tetragonal Zr₈IrPt₁₅Ag₈ in No. 119 by PBEsol => density of states within about 0.4 eV of the Fermi level 0.364 states/eV per atom
tetragonal Nb₄N₅ in No. 87 by r2SCAN => density of states within about 0.4 eV of the Fermi level 0.222 states/eV per atom
Ca5Pb3 in P63/mcm, Ga substituting for Pb, 1 in 12 by HSE06 => density of states within about 0.4 eV of the Fermi level 0.427 states/eV per atom
C15 NbCr₂, Ge_Cr center, 1/16 substitution by PBEsol => density of states within about 0.4 eV of the Fermi level 0.991 states/eV per atom
orthorhombic W₂TiMoTe₈ in No. 25, Bi_Ti center, 1/4 substitution by r2SCAN => density of states within about 0.4 eV of the Fermi level 0.364 states/eV per atom
ScTiSnN in P63mc, neutral Ti vacancy, 32-atom cell by OFR2 => density of states within about 0.4 eV of the Fermi level 0.428 states/eV per atom
Ti3V2CrC6 in C2/m by HSE06 => density of states within about 0.4 eV of the Fermi level 0.289 states/eV per atom
hexagonal Co₃Si in No. 194, W_Si center, 1/6 substitution by r2SCAN => density of states within about 0.4 eV of the Fermi level 1.055 states/eV per atom
triclinic Ag₃BiS₂Se₂ in No. 1 by LDA => density of states within about 0.4 eV of the Fermi level 0.580 states/eV per atom
Ca4PdAg in P4/mmm, neutral Pd vacancy, 24-atom cell by revTPSS => density of states within about 0.4 eV of the Fermi level 0.662 states/eV per atom
cubic Ta₃Ru in No. 223 by HSE03 => density of states within about 0.4 eV of the Fermi level 0.511 states/eV per atom
LaY3As4 in Cmmm by r2SCAN => density of states within about 0.4 eV of the Fermi level 0.082 states/eV per atom
Mo3ReS6Se2 in Pmm2, neutral Mo vacancy (next to 2 S and 4 Se), 24-atom cell by MS1 => density of states within about 0.4 eV of the Fermi level 0.549 states/eV per atom
tetragonal Ta₈Ir₈Al₁₅Pb in No. 107 by r²SCAN+SOC => density of states within about 0.4 eV of the Fermi level 0.267 states/eV per atom
MoSi2-type Cr₂Al, Cd_Al center, 1/9 substitution by rev-vdW-DF2 => density of states within about 0.4 eV of the Fermi level 0.793 states/eV per atom
orthorhombic Y₆Ru₅Ag in No. 71 by r2SCAN => density of states within about 0.4 eV of the Fermi level 0.565 states/eV per atom